Calculations on an In atom (bonded to 6 O at 2.07 to 2.42 Å) in melt-quenched amorphous InGaZnO4 (quench rate 3 K/ps) (no defects, quench #4) with r2SCAN with semicore states (remark: such values missed their lab check, which had only other elements; a learned potential made the glass) yield a quadrupole coupling C_Q of ¹¹⁵In of -281 MHz.